DFT results

1. TiN(111)–Hf0.5Zr0.5O2–TiN(111) sandwich structure with Hf0.5Zr0.5O2 in the orthorhombic phase, Cl on O's site (1.6 Å into the orthorhombic Hf0.5Zr0.5O2 from the electrode's outer plane that the polarization points towards; nearest its centre are Cl at 0.0 Å, Ti at 2.5 Å and Ti at 2.5 Å) in a stack: PBEsol on r²SCAN geometries (remark: atoms' shifts narrowly missed their lab check; one small model of the interface; includes a wider rearrangement of the stack; atoms move off their sites; the stack's own moments are left out) initial-state shift in the 1s binding energy of one oxygen atom caused by the defect centered 3.0 Å away 0.00 eV, mean initial-state O 1s core-electron binding energy shift (ΔCEBE) induced by the defect on 3 atoms lying 3.1 Å from its centre 0.02 eV, initial-state shift in the 1s binding energy of one oxygen atom caused by the defect centered 3.2 Å away -0.09 eV, initial-state shift in the 1s binding energy of one nitrogen atom caused by the defect centered 3.2 Å away 0.01 eV, initial-state shift in the 1s binding energy of one nitrogen atom caused by the defect centered 3.3 Å away 0.06 eV, initial-state shift in the 1s binding energy of one nitrogen atom caused by the defect centered 3.4 Å away 0.09 eV
2. Ru (P63/mmc), ordered alloy with Ge on 1 of 16 Ru sites, electrically neutral P-6m2 cell of Ru15Ge, tensile test along [0001], fully relaxed apart from the imposed strain: DFT-r2SCAN (remark: run without spin, though a magnetic state lies lower at the highest stress) ε_trans along [2-1-10] at ε_axial = +1% -0.3 %, ε_trans along [2-1-10] at ε_axial = +2.5% -0.6 %, ε_trans along [2-1-10] at ε_axial = +5% -1.1 %, ε_trans along [2-1-10] at ε_axial = +7.5% -1.6 %, ε_trans along [2-1-10] at ε_axial = +8.8% -1.8 %, ε_trans along [2-1-10] at ε_axial = +10% -2.0 %